r2SCAN+rVV10//rev-vdW-DF2 run on the reaction Ru(acac)2(CO)2(g) + 19/3 O3(g) → Ru(s) + 6 CO2(g) + 6 CO(g) + 7 H2O(g), acac: acetylacetonate (remark: this method missed its lab check, putting depositions too far uphill) finished: electronic reaction energy ΔEr = -42.46 eV, Gibbs reaction energy at 200 °C, all gases at 1 bar each = -50.93 eV, Gibbs reaction energy at 300 °C, all gases at 1 bar each = -52.65 eV, Gibbs reaction energy at 400 °C, all gases at 1 bar each = -54.33 eV
rev-vdW-DF2 run on the reaction RhH(PF3)4(g) + SiH2Cl2(g) → RhSi(s) + 4 PF3(g) + 1/2 H2(g) + 2 HCl(g) (remark: this method missed its lab check, putting depositions too far uphill) finished: electronic reaction energy ΔEr = 1.68 eV, Gibbs reaction energy at 200 °C, all gases at 1 bar each = -1.71 eV, Gibbs reaction energy at 300 °C, all gases at 1 bar each = -2.35 eV, Gibbs reaction energy at 400 °C, all gases at 1 bar each = -2.98 eV